First-principles data

PW91 gives K2TaNbO6 [Imm2] an energy of mixing ΔE_mix (reference states: KNbO3 and KTaO3, both in space group Amm2) of 3.085 meV/atom.